We ran DFT-PBE on LaZrOs4 (P63mc) and found that its magnetic moment per atom is 0.00 μB per atom.
When Mg2In (P-62m) is calculated with DFT-r2SCAN, the magnetic moment per atom is 0.00 μB per atom.